Computed values

At the PBEsol on r²SCAN geometries level, Mg impurity in TiSi (Pnma, no. 62) (element-rich limits at μi = μi(pure element) or where a vacancy formation energy reaches zero, other compounds neglected) (remark: the same calculation in r2SCAN missed its lab check; this route is in doubt) shows an equilibrium activation energy of diffusion by Si vacancies, from its most stable site (Ti-rich) of 4.13 eV and an equilibrium activation energy of diffusion by Si vacancies, from its most stable site (Si-rich) of 7.95 eV. At the optB86b-vdW on r²SCAN geometries level, dissolved Zn in IrSi (Pnma) (rich limits set by the pure elements or spontaneous vacancies, ignoring other compounds) (remark: the same calculation in r2SCAN missed its lab check) shows an equilibrium activation energy of diffusion by Si vacancies, from its most stable site (Ir-rich) of 2.94 eV and an equilibrium activation energy of diffusion by Si vacancies, from its most stable site (Si-rich) of 6.29 eV. At the r²SCAN level, Mo impurity in RuSi (Pm3̄m, no. 221) (element-rich limits at μi = μi(pure element) or where a vacancy formation energy reaches zero, other compounds neglected) (remark: this method missed its lab check; this route is in doubt) shows an equilibrium activation energy of diffusion by Si vacancies, from its most stable site (Ru-rich) of 5.62 eV and an equilibrium activation energy of diffusion by Si vacancies, from its most stable site (Si-rich) of 6.44 eV. At the optB86b-vdW on r²SCAN geometries level, Mg impurity in TiSi₂ (Cmcm, no. 63) (element-rich limits at μi = μi(pure element) or where a vacancy formation energy reaches zero, other compounds neglected) (remark: the same calculation in r2SCAN missed its lab check) shows an equilibrium activation energy of diffusion by Si vacancies, from its most stable site (Ti-rich) of 0.60 eV and an equilibrium activation energy of diffusion by Si vacancies, from its most stable site (Si-rich) of 1.44 eV.